CoGa (Pm-3m), keeping the RuGa lattice | DFT-PBEsol | net magnetic moment μ: 0.10 Bohr magnetons per atom
CuNi2Si (Fm-3m), keeping the LiNi2Si lattice | DFT-PBEsol | net magnetic moment μ: 0.00 Bohr magnetons per atom